Calculated properties

* ScZr2Po4Te2 (P2/m, #10): r²SCAN+rVV10 density 7.56 g/cm³, energy above competing phases 37 meV/atom, cohesive energy 4.33 eV/atom, states at Fermi level 0.28 per eV per atom
* Cs2BiCl4F (P4/mmm, #123): G₀W₀@r²SCAN (with r²SCAN's spin-orbit coupling added) computed least direct gap by G0W0 with spin-orbit coupling 4.72 eV, computed excess of the least direct gap over the band gap by G0W0 with spin-orbit coupling 0.12 eV